When tetragonal RhAu (I41/amd) (on the lattice of RhPt) is calculated with r2SCAN meta-GGA, the softest optical mode frequency at q = 0 (negative if unstable) is 147.7 1/cm. When cotunnite-type CaF2 is calculated with DFT-LDA, the heat of formation is -4.2 eV atom⁻¹. In the lab, CaF2 (Fm-3m) shows a formation enthalpy of -290.2 kcal/mol, or -4.195 eV/atom (298 K).